{"compound": "HgTa5", "space_group": "P4/mmm", "method": "MACE-MPA-0 (machine-learned potential)", "lowest ω_opt(Γ) (< 0 if imaginary) [1/cm]": 28.21}
{"compound": "WLaMgCaO6", "space_group": "Cm", "method": "PBEsol", "lowest ω_opt(Γ) (< 0 if imaginary) [1/cm]": 80.99}
{"compound": "AlGaB2N4", "space_group": "Cm", "system": "-0.8% isotropic strain within the (100) plane", "method": "TPSSh", "calculated band gap [eV]": 4.7}
{"compound": "BiAuRb2", "space_group": "Cmcm", "method": "r2SCAN", "cell length a [Å]": 11.25, "b lattice parameter [Å]": 7.949, "c-axis lattice parameter [Å]": 7.120, "density [g/cm^3]": 6.020, "nearest-neighbor distance averaged over all atoms [Å]": 3.166}
{"compound": "Zn3Pt2Mg", "space_group": "P6/mmm", "method": "PET-OMat-S (machine-learned potential)", "ΔH_f [eV per atom]": -0.5}
{"compound": "NbTiK2O6", "space_group": "Fm-3m", "method": "PBEsol", "ν_VRH": 0.249, "longitudinal wave speed c_L in a polycrystal [km s⁻¹]": 8.549, "transverse acoustic velocity v_T in polycrystalline form [km s⁻¹]": 4.942, "Θ_D (elastic) [K]": 707.0}
{"compound": "NaAlSnTeSe3", "space_group": "P1", "method": "r2SCAN", "lowest ω_opt(Γ) (< 0 if imaginary) [1/cm]": 46.21, "orientationally averaged electronic relative permittivity ε_r,∞": 5.451, "static refractive index n(0) averaged over directions": 2.335}
{"compound": "Ta2Cr3Mn", "space_group": "R-3m", "method": "MACE-MPA-0 (machine-learned potential)", "remark": "without LO-TO splitting", "ω_max(Γ) [1/cm]": 331}
{"compound": "Al2Ga3N4P", "space_group": "R3m", "system": "+0.5% isotropic strain within the (10-10) plane", "method": "PET-OMAD-S (machine-learned potential)", "average volume per atom [Å3/atom]": 12}
{"compound": "In3Al2GaP6", "space_group": "C2/m", "method": "LDA", "N(E) within ~0.4 eV of E_F [states/eV per atom]": 0.462}
{"compound": "ZrHfAl4N4", "space_group": "P2/m", "method": "BEEF-vdW", "ΔH_f [eV per atom]": -0.9}
{"compound": "InPdPt", "space_group": "C2/m", "method": "PBEsol", "N(E) within ~0.2 eV of E_F [states/eV per atom]": 0.332, "G_H [GPa]": 56.68, "Young's modulus (Voigt–Reuss–Hill average) [GPa]": 153.8, "unscreened plasma energy averaged over polarisation directions [eV]": 5.344, "directionally averaged resistivity–mean free path product [10⁻¹⁶ Ω m²]": 13.41, "ν_VRH": 0.357}